First-principles data

Cd$_{2}$MgTe$_{3}$ [I$\bar{4}$m2] | HSE06@PBE | calculated band gap E$_{g}$ 2.0 eV
CdZnSn2O6 [R3] | HSE06@PBE | calculated band gap E$_{g}$ 3.0 eV